the 180° domain boundary on (213̄0) in wurtzite CuI (IDB*-type boundary kinked every 2½ cells, advancing by displacement of its kinks) was studied in r²SCAN+rVV10, where its mean Cu bond length in the bulk-like region of a domain equals 2.589 Å, its mean bond length dav of Cu in the domain-wall layer equals 2.618 Å and its mean copper bond length at the transition state of the moving domain wall equals 2.610 Å.